formula; case; method; remark; result
Br–Kr pair (neutral atoms, isolated); lowest electronic state found, classical scattering by the repulsive part of the potential, Br striking Kr at rest, by laboratory energy; scalar-relativistic r2SCAN; not checked against measurements; "elastic stopping cross section at 195 eV 464 eV Å²; elastic stopping cross section at 586 eV 830 eV Å²; elastic stopping cross section at 1954 eV 1440 eV Å²; elastic stopping cross section at 5861 eV 2270 eV Å²"
Kr–Nb pair (neutral atoms, isolated); lowest electronic state found, classical scattering by the repulsive part of the potential, Kr striking Nb at rest, by laboratory energy; scalar-relativistic r2SCAN; not checked against measurements; "elastic stopping cross section at 190 eV 474 eV Å²; elastic stopping cross section at 571 eV 869 eV Å²; elastic stopping cross section at 1902 eV 1510 eV Å²; elastic stopping cross section at 5706 eV 2370 eV Å²"
Cl–Mn pair (neutral atoms, isolated); lowest electronic state found, classical scattering by the repulsive part of the potential, Cl striking Mn at rest, by laboratory energy; scalar-relativistic r2SCAN; not checked against measurements; "elastic stopping cross section at 165 eV 241 eV Å²; elastic stopping cross section at 494 eV 429 eV Å²; elastic stopping cross section at 1645 eV 723 eV Å²; elastic stopping cross section at 4936 eV 1010 eV Å²"
an isolated pair of neutral Co atoms; lowest electronic state found, classical scattering by the repulsive part of the potential, Co striking Co at rest, by laboratory energy; scalar-relativistic r2SCAN; not checked against measurements; "elastic stopping cross section at 200 eV 304 eV Å²; elastic stopping cross section at 600 eV 572 eV Å²; elastic stopping cross section at 2000 eV 1040 eV Å²; elastic stopping cross section at 6000 eV 1670 eV Å²"
Co–Pd pair (neutral atoms, isolated); lowest electronic state found, classical scattering by the repulsive part of the potential, Co striking Pd at rest, by laboratory energy; scalar-relativistic r2SCAN; not checked against measurements; "elastic stopping cross section at 155 eV 277 eV Å²; elastic stopping cross section at 466 eV 527 eV Å²; elastic stopping cross section at 1554 eV 988 eV Å²; elastic stopping cross section at 4661 eV 1620 eV Å²"
Re–Bi pair (neutral atoms, isolated); lowest electronic state found, classical scattering by the repulsive part of the potential, Re striking Bi at rest, by laboratory energy; scalar-relativistic r2SCAN; not checked against measurements; "elastic stopping cross section at 189 eV 578 eV Å²; elastic stopping cross section at 567 eV 1130 eV Å²; elastic stopping cross section at 1891 eV 2210 eV Å²; elastic stopping cross section at 5673 eV 3850 eV Å²"
B–As pair (neutral atoms, isolated); lowest electronic state found, classical scattering by the repulsive part of the potential, B striking As at rest, by laboratory energy; scalar-relativistic r2SCAN; not checked against measurements; "elastic stopping cross section at 114 eV 53.3 eV Å²; elastic stopping cross section at 343 eV 85.5 eV Å²; elastic stopping cross section at 1144 eV 130 eV Å²; elastic stopping cross section at 3433 eV 156 eV Å²"
Br–Ir pair (neutral atoms, isolated); lowest electronic state found, classical scattering by the repulsive part of the potential, Br striking Ir at rest, by laboratory energy; scalar-relativistic r2SCAN; not checked against measurements; "elastic stopping cross section at 142 eV 282 eV Å²; elastic stopping cross section at 425 eV 562 eV Å²; elastic stopping cross section at 1416 eV 1070 eV Å²; elastic stopping cross section at 4247 eV 1770 eV Å²"